Formula, Space group, System, Theory, Remark, Result, observed
"Rh3Pt/Ru(0001) at −2% strain, 320 °C, 10000 Pa", -, -, VASP (RPBE), counted from water less hydrogen, energy of adsorbed O 0.97 eV, -
Ag3Pd/Pd(111) system at a strain of +0.8% and a temperature of 90 °C, -, -, our DFT code (PBE), -, d-band centre -3.60 eV; lowest exchange energy with the second layer 0.12 eV; M-CO stretch of atop CO 447 cm⁻¹; CO coverage 0.25 ML, -
ScNi, Pm-3m, "(111) surface, no spin", DFT-r2SCAN, -, surface energy 1.7 J/m2, -
tetragonal ZrCu2Ge2, "I4/mmm, no. 139", -, DFT-r2SCAN, -, density 7.84 g/cm³; energy above competing phases 86 meV/atom; cohesive energy 4.57 eV/atom; states at Fermi level 0.31 per eV per atom, -
monoclinic Pb2CdO2I2, "C2/m, no. 12", -, r2SCAN+rVV10, -, volume 25 Å³/atom, -
RhGa (B2) structure at a richness in gallium of 0.6, -, -, VASP (PBEsol), -, share of the leading facets 88.7 %; mean work function 4.94 eV; mean surface stress 4.36 N/m, -
Ba3Nb8O13, Pmmm, -, r2SCAN+rVV10, the magnetic order is undecided, largest atomic moment 0.10 μB; magnetisation 0.01 T; size of the spin polarisation at Fermi level 2 %, -
orthorhombic Tl3AsTeS2, "P2_12_12_1, no. 19", -, HSE06+D3, -, volume 28 Å³/atom, -
tetragonal Sr2PbHf2O7, "I4/mmm, no. 139", -, DFT-HSE06, -, calculated least direct gap 4.68 eV, -
cubic LuN, "Fm-3m, no. 225", -, DFT-PBE, -, density 11.62 g/cm³; energy above competing phases -1335 meV/atom; cohesive energy 6.48 eV/atom; states at Fermi level 0.02 per eV per atom, density = 11.592 g/cm³ (X-ray)
tetragonal LiMgHf2Sb2(001) surface, "P-4m2, no. 115", a different cut, DFT-PBE, -, work function 3.3 eV, -
cubic PaAu2In(110) surface, "Fm-3m, no. 225", -, RPBE, -, adsorption energy of H by RPBE -0.11 eV, -
rhombohedral KLaPt4(0001) surface, "R-3m, no. 166", a different cut, r2SCAN+rVV10, -, surface energy 1.0 J/m2, -
monoclinic TaSbO5, "Cc, no. 9", -, "the study of doping limits (r2SCAN, against HSE06's band edges)", -, p-type doping limit above the valence-band top 1.04 eV; n-type doping limit below the conduction-band bottom 0.17 eV, -
"copper–antimony alloy (Sb content: 0.3%, grain size: 40 nm, boundary type: Σ5(310))", -, -, "PBE activation and segregation energies in a Korhonen-type stress, solute and void model", -, log10 of the lifetime in hours 1.71, -
rhombohedral NaTaF6, "R-3, no. 148", -, r2SCAN+rVV10, -, energy of formation -3.5 eV/atom, -